Computed values

1. TiNbO4 (C2/m): r²SCAN+U shear modulus 52.7 GPa, Young's modulus 143 GPa, Poisson ratio 0.36, density 4.31 g/cm³, hydrostatic bulk modulus 164 GPa, universal anisotropy index 1.3